Crystal, Symmetry, Method, Energy of mixing from Sr2ZnSb2 and Sr2ZnP2 in the Ibam structure [meV/atom]
Sr2ZnSbP, Ima2, HSE, 38.20
Sr4Zn2SbP3, Cm, GGA-PBEsol, 24.39